| crystal | symmetry | case | functional | remark | result | experiment |
|---|---|---|---|---|---|---|
| ceria (CeO₂) | - | - | HSE06 | - | calculated bandgap energy 3.7 eV | band gap = 3.2 eV (cubic) |
| SrHfO3 | Imma | +3% biaxial strain in the (001) plane, other dimensions held | PET-MAD-S 1.6 (machine-learned potential) | - | E(ε) − E(0) 26.93 meV per atom; mean in-plane normal stress in the tension-positive convention 9.964 GPa | - |
| orthorhombic YbSi | #63 | +1.6% uniaxial strain along [100] | r2SCAN | doubtful: two programs disagree under PBEsol | density of electronic states g(E) within roughly 0.2 eV on either side of the Fermi level 0.307 states/eV per atom; average band velocity magnitude at EF 3.669 10⁵ m/s; E(ε) − E(0) 1.548 meV per atom | - |
| α-BeI₂ | #72 | +0.8% uniaxial strain along [001] | PBE+D3(BJ) | - | maximum distance from I to its first-shell neighbors 2.420 Å; avg. transverse strain εT -0.144 % | - |
| WVS4 | P-6m2 | - | rev-vdW-DF2 | - | E_form -1.0 eV/atom | - |
| LiNaClBr | R3m | -1.5% biaxial strain in the (0001) plane | PBE | without LO-TO splitting | ω_max(Γ) 296 cm-1 | - |
| GeAs₂STe₃ | - | 2D sheet, on the lattice of GeSb2STe3 | PBE | doubtful: so small a gap may close between the k-points | calculated bandgap energy 0.0 eV | - |
| hexagonal Li₆CuAl | #187 | - | r2SCAN+D3(BJ) | - | density of electronic states g(E) within roughly 0.2 eV on either side of the Fermi level 0.359 states/eV per atom | - |
| trigonal TiSn₃S₂Se₆ | #156 | - | PBE+D3(BJ) | - | E_form -0.6 eV/atom | - |
| cubic Ag₂MnSi | #225 | - | PET-OMat-S (machine-learned potential) | - | E_form 0.3 eV/atom | - |
| Ta3NbC4 | Cmmm | - | PET-MAD-S 1.6 (machine-learned potential) | - | E_form -0.7 eV/atom | - |
| WVTe₄ | - | 2D sheet, on the lattice of WMoTe4 | BLYP | - | work function Φ 4.5 eV | - |